Computed values

At the r2SCAN meta-GGA level, silver-site zinc (ZnAg) in Au3Ag2Bi3 (P63/mcm) (1 in 8) shows a density of states within about 0.4 eV of the Fermi level of 0.364 states/eV per atom.
According to optB88-vdW, the (100) surface of CaPdAuAg (I-4m2) (6.3 Å film) has a work function of 3.33 eV.
According to EAM (force field), TaPt5(010) (C2/m) (7.8 Å film) has a surface energy of 2.03 J/m2.
According to optB86b-vdW, SrCaMg8Ge6 (I4/mmm) (remark: doubtful: it includes the strain energy of another functional's geometry) has a formation energy of -0.41 eV/atom.
According to HSE06+D3, a sheet of Sc2CF2 (P-3m1) (2 layers) has a computed band gap of 1.91 eV.
At the HSE06 hybrid DFT level, the (110) surface of RbLiZnO2 (C2/m) (12.7 Å film) shows an electron affinity of 1.17 eV.
According to r2SCAN meta-GGA, PdNiIn3(10-10) (P-3m1) (15.4 Å film) has a work function of 4.46 eV.
At the vdW-DF-cx level, TaNb3W4 (Pmmm) (remark: doubtful: it includes the strain energy of another functional's geometry) shows a formation energy of -0.07 eV/atom.
At the HSE06 hybrid DFT level, oxygen-site selenium (SeO) (site 1 of 4) in BaNb7O9 (P4/mmm) (1 in 18) shows a substitution energy of 4.12 eV.
According to r2SCAN+SOC, Sc3Pt2Sn3 (P-62m) (remark: doubtful: it includes the strain energy of another functional's geometry) has a formation energy of -0.96 eV/atom.
Measurements on bulk Cu2HgGeS4 (high-temperature orthorhombic, Pmn21) find a band gap of 1.6 eV. According to HSE12, stannite Cu2HgGeS4(100) (I-42m) (10.9 Å film) has a computed smallest direct gap of 0.280 eV.
At the r2SCAN+SOC level, a neutral Ti vacancy in Ti3In (Pm-3m) (32-atom cell) shows a density of states within about 0.4 eV of the Fermi level of 1.254 states/eV per atom.
According to GGA-PBEsol, silicon-site cobalt (CoSi) in FeSi-type ruthenium monosilicide (P213) (1 in 16) (remark: doubtful: the moment doesn't fit the electron count, so bands are partly filled on this k-mesh) has a computed gap between filled and empty levels of 0.000 eV.
At the r2SCAN meta-GGA level, Mo2Sb3(100) (C2/m) (11.8 Å film) shows a mean distance to the nearest neighbour of 2.731 Å, a distance between the film's outermost nuclei of 10.31 Å and a shortest distance between two atoms of 2.678 Å.
At the HSE06 hybrid DFT level, Al substituting for Si (next to 1 C) in Ge3SiC (Cm) (7.14% Al) shows a density of states within about 0.4 eV of the Fermi level of 0.046 states/eV per atom.
According to HSE06 hybrid DFT, Cu substituting for Rh in Mg2RhAu (Fm-3m) (1 in 8) has a substitution energy of 1.10 eV.